First-principles data

Crystal, Space group, Theory, Modulus of rigidity [GPa], E [GPa]
Sr2GeO4, I4/mmm, DFT-r2SCAN, 81, 201